Simulation summary

| compound | space group | system | method | strain energy [meV atom⁻¹] | mean in-plane normal stress in the tension-positive convention [GPa] |
|---|---|---|---|---|---|
| ZnIn4N4S | R3m | +2% biaxial strain in the (0001) plane | DFT (PBEsol) | 9.597 | 4.641 |
| Al₄GaP₅ | I4̄ | biaxial ε∥ = +0.8%, (001) plane | BEEF-vdW | 1.054 | 1.027 |